Simulation summary

Compound	System	Functional	Mean Ru-Ta bond length between added atoms and the substrate [Å]
Ta adatom on hcp Ru(11-20), one per simulation cell	80 Å² surface cell	r²SCAN	2.58